DFT results

formula & symmetry & case & method & remark & substitutional energy [eV] \\
\hline
trigonal SrBa$_2$S$_3$ & P-3m1 & Y$_\text{Ba}$ center, substitution level 1/18 & r²SCAN & doubtful & 0.66 \\